Simulation summary

We ran HSE06 at r2SCAN's lattice on Ge_Y–Hᵢ in C-type yttrium(III) oxide (charge 0, C1 symmetry) and found that its H-O bond distance at the defect site is 0.992 Å.
When Y_Hf–Hᵢ in polar orthorhombic hafnium dioxide in Pca2₁ (charge +1, C1 symmetry) is calculated with HSE06 at r2SCAN's lattice, the H-O bond distance at the defect site is 0.968 Å and the H···O distance from the defect H atom to the nearest acceptor it points toward is 1.987 Å.